{"compound": "gas-phase reaction e + NiCl2(C2H4) → C2H4⁺ + NiCl2 + 2e", "method": "CCSD(T)//ωB97X-D3(BJ)", "remark": "not checked against measurements", "minimum energy thermochemically required for the reaction at 0 K [eV]": 11.11}
{"compound": "the gas-phase dissociative electron attachment e⁻ + Ta(NH2)4 → Ta(NH2)3⁻ + NH2", "method": "B2GP-PLYP-D3(BJ)//ωB97X-D3(BJ)", "remark": "not checked against measurements; spin-contaminated", "minimum energy thermochemically required for the reaction at 0 K [eV]": 4.13}